Formula	Space group	System	Method	Result
Y<sub>2</sub>Au<sub>3</sub>Al<sub>5</sub>	Cmc2<sub>1</sub>	-	r2SCAN	ρ(300 K) for 8 nm × 8 nm wire from r2SCAN 24.4 micro-ohm cm
(SF3)(BF4)	P212121	-	HSE06	calculated band-gap energy 7.76 eV
LaGdTi2O7	P21	-	r²SCAN+U	V/N 12.4 A^3/atom
Ga<sub>2</sub>SiO<sub>5</sub>	P2<sub>1</sub>/m	temperature: 300	Boltzmann equation in PET-MAD, on a structure that the potential relaxed and DFT didn't	relative weight of the Wigner coherence term in κ<sub>lat</sub> at 300 K (BTE with an ML interatomic potential) 2.76 %; Γ<sub>4ph</sub>/Γ<sub>total</sub> of heat-carrying modes (300 K, BTE, ML potential) 9.5 %; mean free path above which phonons carry half of the heat at 300 K (Boltzmann transport, machine-learned potential) 70.8 nm; phonon thermal conductivity along a at 300 K from the BTE with MLIP force constants 9.33 W m-1 K-1; b-axis lattice thermal conductivity at 300 K (machine-learned interatomic potential, phonon BTE) 16.67 W m-1 K-1; c-axis lattice thermal conductivity at 300 K from the Boltzmann transport equation with a machine-learned potential 9.16 W m-1 K-1
DyAuAl	Pnma	-	r2SCAN	bulk resistivity at room temperature 43.9 micro-ohm cm
W<sub>2</sub>Si<sub>3</sub>O<sub>12</sub>	C2/c	-	an optimally tuned hybrid with spin-orbit coupling	calculated band-gap energy 5.76 eV
PbHfS<sub>3</sub>	Cmcm	-	r²SCAN+rVV10	modulus of elasticity in shear 34 GPa; Young's modulus 86 GPa
pyrochlore Y<sub>2</sub>V<sub>2</sub>O<sub>7</sub>	-	-	r2SCAN	daylight transmittance at a film thickness of 10 nm 78 %; quasi-static Q<sub>LSPR</sub> (−ε<sub>1</sub>/ε<sub>2</sub>) at 633 nm 0.00; reflectivity at 633 nm 21 %; reflectivity difference ΔR between polarisations at λ = 633 nm 0 points